First-principles data

Gd2O2Se in P-3m1 / r2SCAN / Néel temperature T<sub>N</sub> 7.1 K / T<sub>MF</sub> 13 K / asymptotic Curie temperature -32 K / spin-wave bandwidth 1.6 meV / highest magnon speed 0.73 km s⁻¹ / magnon velocity (minimum) 0.33 km s⁻¹
V7Co in I4/mmm / r2SCAN / net magnetization 0.01 μB per atom
Ca3Fe3N5 in P-1 / r2SCAN / E<sub>hull</sub> 0.0 meV per atom / cohesion energy 4.75 eV atom⁻¹ / mass density 4.07 g/cm3
monoclinic UK<sub>2</sub>O<sub>2</sub>S<sub>2</sub> in C2/m, monoclinic / r2SCAN / electron m* (∥ b) 3.2 m₀
tetragonal Cu<sub>2</sub>RhTa in I-4m2, tetragonal / r2SCAN / unscreened free-electron (Drude) plasma energy 2.58 eV / lowest principal unscreened plasma frequency 1.59 eV / lowest volume plasmon energy E<sub>p</sub> 14.72 eV / opaque-surface solar absorptance α<sub>sol</sub> 45 % / luminous transmittance of a 10 nm thick film 18 % / bandwidth of hyperbolic dispersion 0.00 eV
rhombohedral Ti<sub>4</sub>GeTe<sub>8</sub> in R3m, rhombohedral / r2SCAN+rVV10 / ΔH<sub>f</sub> -0.70 eV atom⁻¹
hexagonal HfY<sub>3</sub>Sb<sub>5</sub> in P6<sub>3</sub>/mcm, hexagonal / r2SCAN+rVV10 / DOS at the Fermi level (SOC included) 0.36 per eV per atom
CrSn2V3(PO4)6 in P1 / r2SCAN+U / ΔH<sub>f</sub> -2.39 eV atom⁻¹
orthorhombic AlMnBiO<sub>5</sub> in Pbam, orthorhombic / r2SCAN+U / band-gap shift per unit pressure 1.0 meV/GPa / calculated band gap volume deformation potential -0.18 eV / calculated slope of the minimum direct gap vs. ln(V/V<sub>0</sub>) -0.43 eV / fractional change in magnetic moment per fractional change in volume 0.49 / bulk modulus of elasticity 184 GPa
triclinic Hg<sub>2</sub>Cs<sub>2</sub>F<sub>7</sub> in P-1, triclinic / r2SCAN / volume per atom 20.6 A^3/atom
orthorhombic ordered ScTe<sub>0.75</sub>Se<sub>0.25</sub> in Cmmm, orthorhombic / r2SCAN / L* (CIELAB colour) 56 / CIELAB red-green coordinate a* 10 / colour coordinate b* 3 / C* (CIELAB color) 10
rhombohedral ordered Sr<sub>0.5</sub>Ca<sub>0.5</sub>Cu in R3m, rhombohedral / r2SCAN+rVV10 / Sr 4d partial density of states at the Fermi level per eV per Sr atom 0.60 / Ca 3d partial density of states at the Fermi level per eV per Ca atom 0.42 / Cu 3d partial density of states at the Fermi level per eV per Cu atom 0.059
orthorhombic RhNiCoCr in Pmmm, orthorhombic / r2SCAN / mean atoms-in-molecules (AIM) charge on Cr 0.88 e / mean atoms-in-molecules (AIM) charge on Co 0.07 e / mean atoms-in-molecules (AIM) charge on Ni -0.25 e / mean atoms-in-molecules (AIM) charge on Rh -0.70 e
orthorhombic Ca<sub>2</sub>AgO<sub>6</sub>As in Cmc2<sub>1</sub>, orthorhombic / r2SCAN / elastic constant C<sub>11</sub> 145 GPa / elastic constant C<sub>12</sub> 19.9 GPa / elastic constant C<sub>13</sub> 68.3 GPa / elastic constant C<sub>22</sub> 42.1 GPa / elastic constant C<sub>23</sub> 33.2 GPa / elastic constant C<sub>33</sub> 155 GPa
rhombohedral NiAg<sub>3</sub>Sb<sub>3</sub>S<sub>8</sub> in R-3m, rhombohedral / r2SCAN / DOS(E<sub>F</sub>) 0.25 per eV per atom
monoclinic Al<sub>3</sub>Pt<sub>2</sub>Ca in C2/m, monoclinic / r2SCAN / ρ × λ (worst axis) 36.5 ×10⁻¹⁶ Ω m²
monoclinic MnCoTlS<sub>3</sub> in P2<sub>1</sub>/m, monoclinic / r2SCAN / volume per atom 22.3 A^3/atom
monoclinic Dy<sub>3</sub>NTe<sub>3</sub> in P2<sub>1</sub>/c, monoclinic / r2SCAN+rVV10 shifted to the HSE06 gap / refractive index at 589 nm for light polarized along b 3.21 / RI at 589 nm (6° from the c axis) 3.47 / refractive index at 589 nm nearly normal to the bc plane 3.79
τ-boride Co<sub>21</sub>Hf<sub>2</sub>B<sub>6</sub> / r2SCAN / Hf 5d partial density of states at the Fermi level per eV per Hf atom 0.29 / Co 3d partial density of states at the Fermi level per eV per Co atom 1.12 / B 2p partial density of states at the Fermi level per eV per B atom 0.20
orthorhombic AuCeKS<sub>3</sub> in Cmcm, orthorhombic / r2SCAN+rVV10 / centre of gravity of the occupied Au 5d states with respect to the top of the valence band -3.53 eV / number of 3p electrons per sulfur atom in filled states 4.6 / centre of gravity of the occupied S 3p states with respect to the top of the valence band -2.20 eV
trigonal WInLaO<sub>6</sub> in P-31c, trigonal / r2SCAN / electron effective mass m<sub>n</sub>* (density of states) 0.99 m₀ / CB effective density of states at 300 K 2.5e+19 cm^-3 / energy separation to the next conduction band 0.03 eV / hole effective mass 5.1 m₀ / m<sub>h</sub>* (DOS) 7.2 m₀ / hole effective density of states (Nv) at 300 K 4.9e+20 cm^-3
rhombohedral Ni<sub>5</sub>SbP<sub>6</sub>O<sub>24</sub> in R3, rhombohedral / r2SCAN+U shifted to the HSE06 gap / static refractive index n(0) 2.46 / optical dielectric constant 6.06 / n(589 nm) 1.55 / double refraction at long wavelengths 0.308 / birefringence Δn at 589 nm 0.588 / direct absorption onset at α = 1 μm⁻¹ 0.99 eV
monoclinic Sc<sub>2</sub>YSe<sub>4</sub> in P2/m, monoclinic / r2SCAN / L* (CIELAB colour) 53 / CIELAB red-green coordinate a* -4 / colour coordinate b* -13 / C* (CIELAB color) 14
orthorhombic CuPd<sub>4</sub>V in Pmmm, orthorhombic / r2SCAN / number of 3d electrons per vanadium atom in filled states 3.7 / normalized first moment of the occupied V 3d projected density of states about E<sub>F</sub> -1.89 eV / number of 4d electrons per palladium atom in filled states 9.3 / normalized first moment of the occupied Pd 4d projected density of states about E<sub>F</sub> -2.98 eV / number of 3d electrons per copper atom in filled states 9.8 / normalized first moment of the occupied Cu 3d projected density of states about E<sub>F</sub> -2.25 eV